First-principles data

compound  space group  case  theory  remark  result
Ag4Cu  P4/nmm  (100) surface, 7.1 Å film  HSE12  doubtful: it includes the strain energy of another functional's geometry  surface energy 0.98 J/m²
Hg6MgTe7  Cm  neutral native Hg interstitial (Hg_i), 42-atom supercell, elemental reference states  MS2  doubtful: it includes the strain energy of another functional's geometry  formation energy 1.12 eV